First-principles data

When an O atom (bonded to 3 Ga at 1.83 to 2.04 Å) in amorphous In-Ga mixed oxide with a molar In-to-Ga ratio of 1:2 (defect-free, melt-quenched sample 8) is calculated with LAK on r2SCAN geometries (remark: such values missed their lab check; a learned potential made the glass), the quadrupole coupling C_Q of ¹⁷O is 4.47 MHz.
We ran DFT-r2SCAN on an O atom (bonded to 1 Ga and 3 Zn; 3.30 Å from the defect) at an O vacancy holding one H (charge +1; as H on metal; the missing O was bonded to 2 Ga and 1 Zn; nearest metals Zn at 1.9 Å, Ga at 2.0 Å, Ga at 2.4 Å, Zn at 3.2 Å and Ga at 3.3 Å) in amorphous Ga-Zn oxide (Ga:Zn = 1:2) (remark: such values missed their lab check; a learned potential made the glass) and found that its quadrupole coupling C_Q of ¹⁷O is 2.03 MHz and its field-gradient asymmetry η is 0.79.
We ran HSE06 on r2SCAN geometries on an O atom (bonded to 4 Zn; 3.80 Å from the defect) at an O vacancy holding one H (charge -1; as H on metal; the missing O was bonded to 2 In and 1 Zn; nearest metals In at 1.7 Å, Zn at 1.8 Å, In at 2.6 Å, Zn at 2.8 Å and In at 3.0 Å) in amorphous In-Zn mixed oxide with a molar In-to-Zn ratio of 1:5 (remark: such values missed their lab check; a learned potential made the glass; it may ionize in a larger cell; metals trap two of the electrons, and in HSE06 such forms are almost never as stable as charge +1) and found that its quadrupole coupling C_Q of ¹⁷O is 1.00 MHz.
We ran r2SCAN with semicore states on an O atom (bonded to 4 In at 2.15 to 2.22 Å) in amorphous multicomponent oxide with In, Ga and Zn cations in a mole ratio of 5:1:3 (defect-free, melt-quenched sample 5) (remark: such values missed their lab check; a learned potential made the glass) and found that its quadrupole coupling C_Q of ¹⁷O is 3.43 MHz.
When an O atom (bonded to 3 In and 1 Ga; to 2 In and 1 Ga without the defect; 3.74 Å from the defect) at an O vacancy (charge 0; the missing O was bonded to 2 In, 1 Ga and 1 Zn; nearest metals Zn at 1.6 Å, Ga at 1.7 Å, In at 2.4 Å, In at 2.6 Å and In at 3.5 Å) in amorphous multicomponent oxide with In, Ga and Zn cations in a mole ratio of 2:3:1 is calculated with HSE06 on r2SCAN geometries (remark: such values missed their lab check; a learned potential made the glass), the quadrupole coupling C_Q of ¹⁷O is 4.08 MHz.
When an O atom (bonded to 3 In and 1 Ga; to 2 In and 1 Ga without the defect; 2.46 Å from the defect) at an O vacancy holding one H (charge -1; as H on metal; the missing O was bonded to 3 In and 1 Ga; nearest metals Ga at 1.7 Å, In at 2.0 Å, In at 2.4 Å, In at 2.7 Å and In at 2.9 Å) in amorphous In-Ga mixed oxide with a molar In-to-Ga ratio of 1:1 is calculated with HSE06 on r2SCAN geometries (remark: such values missed their lab check; a learned potential made the glass; the structure isn't a minimum in HSE06; it may ionize in a larger cell; metals trap two of the electrons, and in HSE06 such forms are almost never as stable as charge +1), the quadrupole coupling C_Q of ¹⁷O is 2.87 MHz.
When an O atom (bonded to 2 In and 2 Ga; 2.68 Å from the defect) at interstitial H (charge +1; as a hydroxyl; nearest metals Ga at 2.3 Å, In at 2.4 Å, Ga at 2.5 Å, In at 2.7 Å and Ga at 2.8 Å) in amorphous In-Ga mixed oxide with a molar In-to-Ga ratio of 1:5 is calculated with HSE06 on r2SCAN geometries (remark: such values missed their lab check; a learned potential made the glass), the quadrupole coupling C_Q of ¹⁷O is -2.05 MHz.
We ran r2SCAN with semicore states on an O atom (bonded to 1 Ga and 3 Zn at 1.92 to 2.00 Å) in amorphous Ga-Zn mixed oxide with a molar Ga-to-Zn ratio of 1:1 (defect-free, melt-quenched sample 3) (remark: such values missed their lab check; a learned potential made the glass) and found that its quadrupole coupling C_Q of ¹⁷O is -1.90 MHz.